Relaxed structures from a DFT study of interstitial O near the interface of HfO2/SiO2 on Si(110)

They can include metastable forms and reference structures, such as a clean host or a free molecule. Learned potentials proposed many of the starting structures, and made any amorphous part.

A periodic cell (H4Hf34O131Si122, charge +1, net moment 1 μB), relaxed in HSE06:
291
Lattice="10.8885 0 0 0 11.549 0 -0.6497 0.8591 35.8661" pbc="T T T"
Si 2.391 5.85 0.172
Si 2.545 9.857 0.241
Si 8.017 5.993 0.287
Si 1.168 7.908 0.321
Si 6.704 7.968 0.259
Si 7.89 10.033 0.33
Si 6.759 3.958 0.361
Si 6.489 0.38 0.52
Si 8.102 2.041 0.519
Si 2.579 2.134 0.464
Si 1.099 3.94 0.541
Si 1.23 0.219 0.561
Si 3.916 5.958 2.08
Si 5.298 7.899 2.177
Si 3.879 9.795 2.219
Si 5.345 4.061 2.278
Si 9.331 5.978 2.28
Si 10.716 7.912 2.284
Si 9.32 9.852 2.26
Si 5.169 0.201 2.395
Si 9.434 2.093 2.422
Si 3.921 2.178 2.376
Si 10.764 0.162 2.453
Si 10.69 4.049 2.45
Si 2.585 5.979 4.106
Si 6.627 0.185 4.232
Si 6.648 4.068 4.228
Si 7.997 5.987 4.208
Si 1.179 7.888 4.205
Si 6.605 7.891 4.152
Si 2.561 9.785 4.19
Si 7.983 9.803 4.197
Si 1.24 0.183 4.306
Si 7.976 2.112 4.254
Si 2.535 2.151 4.266
Si 1.199 4.087 4.31
Si 5.27 0.194 6.137
Si 5.277 4.054 6.135
Si 3.9 5.975 6.085
Si 9.345 5.984 6.134
Si 5.271 7.881 6.087
Si 10.724 7.885 6.136
Si 3.922 9.813 6.119
Si 9.348 9.812 6.127
Si 10.711 0.188 6.154
Si 3.919 2.137 6.159
Si 9.354 2.129 6.176
Si 10.714 4.06 6.22
Si 1.207 0.198 8.027
Si 7.982 5.972 8.04
Si 1.206 7.899 8.044
Si 6.606 7.892 8.011
Si 2.559 9.811 8.045
Si 7.968 9.806 8.043
Si 6.621 0.206 8.054
Si 2.557 2.127 8.075
Si 7.998 2.124 8.107
Si 6.624 4.049 8.063
Si 2.562 5.956 8.053
Si 1.185 4.05 8.151
Si 9.403 5.996 9.905
Si 5.244 7.889 9.925
Si 5.226 11.736 9.937
Si 10.683 11.719 9.867
Si 3.871 2.141 10.029
Si 9.377 2.118 10.039
Si 5.295 4.025 10.005
Si 3.913 5.948 10.001
Si -0.149 7.912 9.955
Si 3.879 9.82 10.003
Si 9.332 9.816 9.959
Si -0.169 4.062 10.1
Si 6.834 4.023 11.806
Si 8.082 5.99 11.796
Si 6.682 7.867 11.758
Si 1.096 11.736 11.758
Si 6.594 11.725 11.817
Si 2.357 2.165 11.862
Si 1.229 7.89 11.859
Si 2.513 9.844 11.947
Si 8.016 9.804 11.917
Si 8.013 2.001 11.955
Si 2.564 5.965 11.954
Si 1.076 4.123 12.128
Si 5.359 4.073 13.534
Si 5.11 0.389 13.597
Si 3.818 2.327 13.618
Si 5.372 7.963 13.664
Si 4.071 9.88 13.741
Si -0.168 11.673 13.693
Si 4.053 5.991 13.786
Si 9.264 6.125 13.79
Si -0.075 7.839 13.774
Si 9.45 9.693 13.835
Si 9.012 1.658 14.103
Si -0.252 4.324 14.198
O 9.704 3.049 14.538
O 1.157 0.397 14.676
H 5.833 0.617 14.845
H 8.303 6.277 14.915
O 6.334 8.244 14.952
O 3.284 2.783 15.135
O 5.616 3.962 15.195
O 0.816 7.781 15.178
O 8.671 9.373 15.247
O 8.049 1.198 15.331
O 3.499 5.472 15.27
O 3.824 9.625 15.35
O 0.49 4.594 15.641
Si 4.096 4.039 15.857
Si 7.224 9.143 15.952
O 6.68 10.653 16.2
Si 1.226 11.527 16.227
O 0.426 10.127 16.28
Si 0.903 8.611 16.557
Si 7.488 0.438 16.667
O 2.695 11.334 16.849
Si 3.425 9.887 16.88
O 0.465 1.049 17.096
Si 0.014 4.645 17.184
O 2.387 8.672 17.189
O 7.224 8.367 17.34
O 4.029 3.942 17.439
O 9.503 5.451 17.369
O 6.466 1.353 17.541
O 8.713 11.563 17.628
O -0.081 8.065 17.683
O -0.314 3.24 17.888
O 1.171 5.365 18.046
O 4.499 9.909 18.082
Si 0.499 1.962 18.401
O 7.113 5.859 18.649
Si 8.702 5.752 18.72
O 1.96 2.295 19.015
Si 6.496 1.793 19.114
O 9.021 7.321 19.215
Hf 6.886 7.915 19.209
Si 10.495 8.041 19.249
O 7.302 3.152 19.308
Hf 3.661 3.735 19.375
Hf 9.119 11.164 19.505
O -0.163 1.121 19.654
Si 1.312 5.633 19.656
O 4.808 7.922 19.668
Si 4.237 9.488 19.65
O 4.997 2.068 19.756
O 2.894 5.637 19.911
O 7.718 9.631 19.863
O 7.259 0.621 19.979
O 0.646 7.075 20.007
O 10.379 9.485 19.963
O 9.037 4.941 20.078
O 2.746 9.8 20.13
O 0.619 4.439 20.477
O 5.05 4.772 20.496
Hf 7.026 4.541 20.706
O 5.237 10.155 20.721
O 6.717 6.708 21.006
Hf 1.618 1.469 21.079
O 3.006 2.966 21.14
Hf 4.488 6.635 21.413
O 9.028 11.294 21.539
Hf 6.914 10.764 21.608
O 3.181 12.043 21.802
Hf 10.121 4.652 21.935
Hf 4.601 2.113 21.992
O 3.11 7.976 22.031
O 0.728 11.217 21.975
O 6.41 3.061 22.054
O 9.56 7.466 22.106
Hf 2.502 10.003 22.143
Hf 10 9.447 22.239
O 8.105 5.033 22.504
O 7.796 9.208 22.584
O 5.665 12.015 22.633
O 9.455 2.88 22.705
O 1.019 2.179 22.822
O 3.411 5.585 22.801
Hf 7.75 7.12 22.813
O 0.964 8.799 22.943
O 0.528 5.564 22.997
O 5.626 7.396 23.098
Hf 10.146 0.889 23.246
Hf 1.794 6.992 23.46
O 3.768 2.902 23.724
Hf 7.582 2.904 23.758
O 3.8 10.022 23.759
O 8.243 0.982 23.897
O 9.801 10.5 23.896
O 5.993 4.683 24.45
Hf 4.027 4.85 24.538
Hf 4.898 8.489 24.615
O 6.296 10.127 24.63
Hf 4.975 11.675 24.582
Hf 1.921 2.307 24.74
O 6.059 1.871 24.809
O 8.347 6.712 24.752
O 3.349 7.116 24.836
O 0.21 1.159 25.01
O 3.139 0.784 25.257
O 2.102 4.286 25.272
O 0.704 6.813 25.365
Hf 8.285 10.539 25.42
O 7.959 3.517 25.653
Hf 7.159 5.443 26.016
O 5.875 7.084 25.997
O 9.692 9.197 25.994
Hf 9.808 7.325 26.119
O 8.912 12.023 26.479
O 4.519 9.23 26.589
O 5.254 11.808 26.639
O 3.906 5.417 26.657
Hf 6.453 2.344 26.752
Hf 1.765 5.683 26.808
O 1.612 2.06 26.886
O 7.37 9.867 27.09
Hf -0.084 12.078 27.054
O 4.42 2.566 27.214
O 8.594 6.136 27.33
Hf 3.258 0.807 27.412
O 6.243 4.273 27.413
O 1.745 10.84 27.377
Hf 4.467 7.343 27.457
O 0.155 4.683 27.577
O 2.455 7.548 27.608
Hf 5.716 10.212 27.915
O -0.117 7.422 27.985
Hf 1.13 9.044 28.271
Hf 4.41 4.194 28.426
O 6.844 1.613 28.515
O -0.407 1.765 28.488
O 2.47 4.565 28.477
O -0.481 10.463 28.49
Hf 1.05 3.057 28.698
O 5.336 8.513 28.94
Hf 9.778 5.682 28.982
O 4.916 6.071 29.031
O 4.292 11.44 29.016
O 2.642 1.841 29.268
O 8.263 4.633 29.739
O 8.074 11.299 29.702
Si 9.543 10.656 29.855
Si 7.326 1.157 29.974
O 0.201 4.342 30.141
O 1.758 8.967 30.078
O 4.692 3.3 30.325
O 9.27 9.191 30.381
Hf 4.113 1.144 30.585
O 8.341 2.204 30.641
Hf 5.367 7.237 30.632
O 9.738 6.749 30.652
O 6.037 0.913 30.907
O -0.429 11.5 30.88
O 7.23 7.586 31.02
Si 8.178 3.753 31.078
Si 8.792 7.914 31.209
O 3.999 8.4 31.397
Si 2.408 8.498 31.496
O 0.439 2.327 31.671
Si 0.056 3.906 31.71
Si 5.202 4.059 31.715
O 4.848 5.605 31.708
O 6.797 3.909 31.892
O 1.797 7.058 31.921
Si -0.203 0.907 32.14
O 9.396 4.091 32.119
O 3.302 11.794 32.135
O 1.104 4.672 32.671
O 2 9.526 32.664
O 4.432 3.128 32.826
O 8.978 8.313 32.77
O 9.294 1.106 32.938
Si 2.291 11.037 33.136
O 0.872 11.8 33.138
Si 1.295 6.206 33.18
O -0.163 6.632 33.702
Si 9.578 7.673 34.094
Si 4.354 3.072 34.445
Si 8.955 1.146 34.501
O 2.28 6.411 34.479
O 2.756 10.933 34.706
O 8.142 2.487 34.93
O 2.814 3.076 34.938
O 8.428 6.875 34.905
H 5.151 8.791 34.937
O 8.158 11.332 34.895
O 5.031 1.704 35.008
O 5.11 4.415 34.972
O 10.239 8.832 35.017
O -0.533 1.237 35.261
H -0.508 4.618 35.282

A periodic cell (H4Hf34O130Si122), relaxed in r2SCAN:
290
Lattice="10.8885 0 0 0 11.549 0 -0.6497 0.8591 35.8661" pbc="T T T"
Si 2.395 5.86 0.176
Si 2.542 9.877 0.249
Si 6.757 3.975 0.35
Si 8.018 6.013 0.276
Si 1.176 7.92 0.317
Si 6.706 7.987 0.27
Si 7.9 10.05 0.35
Si 6.494 0.391 0.535
Si 2.583 2.149 0.474
Si 8.1 2.063 0.527
Si 1.229 0.239 0.567
Si 1.099 3.952 0.555
Si 3.919 5.975 2.091
Si 5.298 7.921 2.193
Si 3.88 9.816 2.231
Si 5.35 4.082 2.28
Si 9.331 5.992 2.28
Si 10.72 7.93 2.286
Si 9.323 9.868 2.282
Si 5.176 0.222 2.415
Si 9.429 2.113 2.434
Si 3.924 2.196 2.387
Si 10.762 0.185 2.464
Si 10.69 4.069 2.469
Si 2.584 6.001 4.129
Si 6.652 4.086 4.238
Si 8.002 6.009 4.221
Si 1.181 7.908 4.218
Si 6.609 7.907 4.174
Si 2.562 9.812 4.212
Si 7.986 9.825 4.226
Si 1.239 0.203 4.326
Si 6.63 0.203 4.263
Si 7.98 2.134 4.28
Si 2.537 2.175 4.286
Si 1.199 4.104 4.338
Si 3.904 5.995 6.113
Si 5.272 7.909 6.112
Si 3.926 9.832 6.147
Si 5.273 0.22 6.177
Si 10.716 0.213 6.191
Si 9.358 2.148 6.208
Si 3.923 2.155 6.182
Si 5.279 4.079 6.151
Si 9.35 6.003 6.159
Si 10.727 7.912 6.159
Si 9.35 9.833 6.162
Si 10.717 4.085 6.264
Si 6.609 7.915 8.04
Si 1.212 0.215 8.075
Si 6.622 0.231 8.105
Si 2.564 2.15 8.108
Si 8.003 2.154 8.148
Si 6.629 4.069 8.082
Si 2.562 5.985 8.086
Si 7.982 6.002 8.07
Si 1.21 7.921 8.072
Si 2.568 9.839 8.085
Si 7.969 9.838 8.087
Si 1.195 4.065 8.206
Si 9.412 6.008 9.937
Si 10.694 11.75 9.934
Si 5.284 4.058 10.016
Si 3.915 5.971 10.037
Si -0.156 7.941 9.979
Si 5.254 7.915 9.962
Si 9.34 9.842 10.005
Si 5.24 11.766 10.016
Si 9.387 2.139 10.084
Si 3.871 2.164 10.068
Si 3.891 9.844 10.05
Si -0.165 4.094 10.172
Si 6.816 4.051 11.819
Si 8.104 5.992 11.838
Si 6.728 7.877 11.775
Si 1.107 11.771 11.839
Si 2.341 2.219 11.908
Si 1.234 7.906 11.874
Si 6.614 11.744 11.908
Si 8.003 2.063 11.995
Si 2.563 5.997 11.997
Si 8.047 9.83 11.986
Si 2.506 9.87 11.996
Si 1.061 4.166 12.249
Si 3.811 2.337 13.647
Si 5.351 4.092 13.551
Si 5.086 0.402 13.669
Si 5.403 7.963 13.654
Si 4.062 6.007 13.819
Si -0.055 7.829 13.791
Si 4.095 9.859 13.758
Si -0.195 11.783 13.763
Si 9.276 6.126 13.855
Si 9.522 9.73 13.905
Si 8.973 1.737 14.143
Si -0.226 4.367 14.457
O 9.681 3.079 14.713
O 1.008 0.69 14.856
H 8.292 6.371 14.945
O 6.4 8.237 14.927
H 5.734 0.651 14.954
O 3.27 2.807 15.172
O 5.633 3.964 15.22
O 0.885 7.616 15.18
O 7.992 1.221 15.349
O 3.5 5.49 15.322
O 8.719 9.427 15.32
O 3.869 9.508 15.369
Si 4.115 4.048 15.876
Si 7.247 9.147 15.944
O 0.599 10.037 16
O 6.647 10.635 16.205
Si 1.246 11.492 16.255
Si 0.972 8.547 16.494
Si 7.431 0.437 16.661
O 2.77 11.33 16.756
Si -0.009 4.565 16.929
Si 3.459 9.861 16.872
O 2.405 8.66 17.239
O 9.466 5.309 17.334
O 7.219 8.358 17.333
O 0.461 0.605 17.472
O 4.067 3.923 17.462
O 6.4 1.33 17.557
O -0.167 3.076 17.577
O -0.118 8.154 17.596
O 8.656 11.573 17.639
O 1.123 5.32 17.846
O 4.52 9.911 18.093
Si 0.503 1.896 18.425
O 7.098 5.838 18.636
Si 8.692 5.71 18.671
O 1.975 2.249 19.02
Si 6.475 1.772 19.124
O 9.026 7.292 19.14
Hf 6.897 7.906 19.188
Si 10.488 8.044 19.166
O 7.28 3.139 19.297
Hf 3.655 3.716 19.374
Si 1.278 5.581 19.47
Hf 9.142 11.189 19.492
Si 4.237 9.47 19.648
O 4.81 7.901 19.665
O -0.248 1.278 19.768
O 4.987 2.039 19.796
O 2.855 5.584 19.773
O 0.647 7.036 19.857
O 10.381 9.474 19.928
O 7.725 9.625 19.852
O 7.261 0.613 19.99
O 9.021 4.926 20.054
O 2.74 9.793 20.119
O 0.587 4.396 20.327
O 5.036 4.78 20.5
Hf 7.02 4.534 20.694
O 5.224 10.13 20.745
O 6.737 6.695 20.999
Hf 1.615 1.491 21.091
O 2.996 2.98 21.168
Hf 4.523 6.64 21.418
O 9.033 11.28 21.534
Hf 6.919 10.744 21.595
O 3.181 12.042 21.813
Hf 10.142 4.592 21.852
Hf 4.6 2.104 21.997
O 6.407 3.059 22.048
O 9.575 7.453 22.046
O 3.116 7.964 22.008
O 0.732 11.214 21.962
Hf 2.509 10.001 22.126
Hf 10.006 9.431 22.2
O 8.139 5.007 22.494
O 9.446 2.831 22.64
O 7.809 9.188 22.574
O 5.678 12.004 22.622
O 1.011 2.2 22.835
O 3.417 5.57 22.779
Hf 7.781 7.105 22.788
O 0.544 5.535 22.905
O 0.965 8.782 22.913
O 5.638 7.395 23.085
Hf 10.149 0.868 23.22
Hf 1.793 6.97 23.418
O 3.763 2.898 23.737
Hf 7.599 2.9 23.73
O 3.807 10.015 23.747
O 8.255 0.965 23.91
O 9.806 10.471 23.875
O 5.995 4.696 24.42
Hf 4.026 4.841 24.526
Hf 4.9 8.483 24.602
O 6.314 10.118 24.61
Hf 4.994 11.667 24.57
Hf 1.923 2.295 24.747
O 8.36 6.737 24.736
O 6.057 1.882 24.772
O 3.345 7.119 24.808
O 0.208 1.127 25
O 3.152 0.763 25.254
O 2.083 4.282 25.264
O 0.692 6.794 25.325
Hf 8.304 10.535 25.395
O 7.972 3.521 25.627
Hf 7.168 5.449 25.991
O 5.877 7.08 25.984
O 9.762 9.23 26.009
Hf 9.818 7.346 26.104
O 8.887 12.02 26.49
O 3.896 5.42 26.64
O 4.535 9.239 26.586
O 5.308 11.813 26.632
Hf 6.455 2.349 26.721
Hf 1.752 5.682 26.796
O 1.61 2.043 26.878
O 7.393 9.8 27.048
Hf -0.091 12.057 27.044
O 4.407 2.567 27.167
O 8.594 6.144 27.314
Hf 3.273 0.791 27.401
O 6.233 4.287 27.375
Hf 4.476 7.339 27.45
O 1.753 10.834 27.374
O 0.149 4.655 27.555
O 2.465 7.557 27.59
Hf 5.76 10.197 27.908
O -0.09 7.391 27.962
Hf 1.13 9.039 28.256
Hf 4.405 4.178 28.407
O -0.415 1.744 28.484
O 6.813 1.704 28.524
O 2.466 4.556 28.464
O -0.495 10.443 28.474
Hf 1.046 3.04 28.693
O 5.375 8.499 28.933
Hf 9.779 5.668 28.962
O 4.909 6.055 29.02
O 4.315 11.433 29.004
O 2.645 1.826 29.251
O 8.021 11.311 29.596
O 8.26 4.622 29.717
Si 9.477 10.632 29.808
Si 7.309 1.177 29.954
O 0.201 4.338 30.125
O 1.727 8.963 30.074
O 4.68 3.29 30.307
O 9.126 9.166 30.291
Hf 4.11 1.133 30.581
O 8.352 2.191 30.632
O 9.755 6.753 30.622
Hf 5.354 7.208 30.632
O 6.037 0.915 30.911
O -0.523 11.458 30.871
Si 8.174 3.745 31.065
O 7.221 7.489 31.066
Si 8.777 7.891 31.192
O 3.987 8.394 31.363
Si 2.392 8.479 31.488
O 0.413 2.298 31.617
Si 0.053 3.887 31.694
Si 5.185 4.04 31.707
O 4.811 5.586 31.703
O 6.785 3.902 31.87
O 1.796 7.028 31.897
Si -0.247 0.885 32.113
O 9.392 4.089 32.103
O 3.279 11.77 32.108
O 1.105 4.644 32.661
O 9.019 8.347 32.728
O 1.994 9.497 32.669
O 4.424 3.099 32.815
O 9.269 1.122 32.933
Si 2.266 11.022 33.127
O 0.838 11.767 33.092
Si 1.286 6.186 33.17
O -0.184 6.617 33.658
Si 9.586 7.69 34.069
Si 4.351 3.067 34.445
Si 8.963 1.167 34.51
O 2.268 6.405 34.466
O 2.738 10.957 34.691
O 8.141 2.507 34.93
O 2.807 3.083 34.929
O 5.114 4.419 34.946
O 8.415 6.912 34.87
H 5.15 8.822 34.947
O 8.185 11.344 34.914
O 5.03 1.701 35.011
O -0.623 8.843 34.984
O -0.503 1.278 35.23
H -0.51 4.636 35.294
